formula; space group; functional; result
tetragonal Ba3Ir4Ge16; I4/mmm; DFT-r2SCAN; "unscreened Drude plasma energy 2.80 eV; smallest principal Drude plasma energy ħω_p 2.47 eV; solar-weighted absorptance of an optically thick sample 44 %; visible light transmission (VLT) through a 10 nm film 24 %; mean imaginary dielectric constant ε₂ due to interband transitions at wavelengths of 800 to 2500 nm 37"
BaRu2C2; Fddd; DFT-r2SCAN; "unscreened Drude plasma energy 2.56 eV; smallest principal Drude plasma energy ħω_p 1.76 eV; ħω of the lowest plasmon 12.75 eV; solar-weighted absorptance of an optically thick sample 52 %; visible light transmission (VLT) through a 10 nm film 23 %; width of the photon-energy range with hyperbolic dispersion 0.00 eV"
trigonal CaAu2ZnGa2; P-3m1; DFT-r2SCAN; "unscreened Drude plasma energy 6.30 eV; smallest principal Drude plasma energy ħω_p 3.36 eV; ħω of the lowest plasmon 12.64 eV; LSPR quality factor −ε′/ε″ (λ = 633 nm) 0.12; solar-weighted absorptance of an optically thick sample 34 %; visible light transmission (VLT) through a 10 nm film 21 %"
orthorhombic Ca4IrGa3; Pmm2; DFT-r2SCAN; "unscreened Drude plasma energy 3.43 eV; smallest principal Drude plasma energy ħω_p 2.24 eV; ħω of the lowest plasmon 11.30 eV; LSPR quality factor −ε′/ε″ (λ = 633 nm) 0.16; solar-weighted absorptance of an optically thick sample 44 %; visible light transmission (VLT) through a 10 nm film 35 %"